Calculated properties

harmonic transition-state theory on rev-vdW-DF2 run on the reaction Si2H6* → 2 SiH3* on Ni/Si-terminated NiSi(111) precovered with 1.9 Me-amd per nm², 1.54 nm² cell, Me-amd: N,N'-dimethylacetamidinate (remark: this method missed its lab check on clean surfaces' barriers; the layer rearranges into a higher form than its reference, and a lower one may exist; the search may have missed a lower arrangement of the layer; the barrier may be far too high, as the top wasn't joined to the reactant; getting through the layer probably has a higher barrier; no saddle, as the path falls straight to the products) finished: log10 of the backward rate constant in site⁻¹ s⁻¹ at 300 °C and unit coverages = -1.0